Computed values

clean wz-ZnO(10-10) surface, surface Zn atom (bonded to 3 O, and to Cl of the adsorbate; level with the adsorbate-free surface's top heavy atom; one of 3 alike) beside the adsorbed product of the step SiCl3* → SiCl2* + Cl* (earlier: Si2Cl6 dissociates at its bond to SiCl3; SiCl3 = trichlorosilyl), areal coverage of 0.75 per square nanometer by r²SCAN on r²SCAN+rVV10 geometries (remark: the product may have lower forms) → ground-state Bader charge of Zn 1.25 e, final-state Bader charge of Zn, including the core-hole charge 1.81 e, initial-state ΔBE(Zn 2p3/2) range across like atoms (max − min) 0.25 eV
TaN (P-6m2), Zn on Ta's site by DFT (r2SCAN) → Bader charge on Zn 0.86 e, magnetic moment on the Zn atom 0.04 μB, defect relaxation volume -0.5 Å^3, d$_{min}$(Zn-N) 2.31 angstrom, d$_{min}$(Zn-Ta) 2.85 angstrom
interstitial Zn atom in hydrogenated amorphous carbon (a-C:H) containing 36 at.% H, charge state q = 0, arithmetic mean over cells by DFT (r2SCAN) (remark: the glass is a bond-switching model) → Bader charge of Zn at the transition state of migration 0.53 e, closest-atom distance from Zn in the transition-state configuration for migration 1.76 angstrom, E$_{strain}$(TS) of the amorphous host, migration 1.54 eV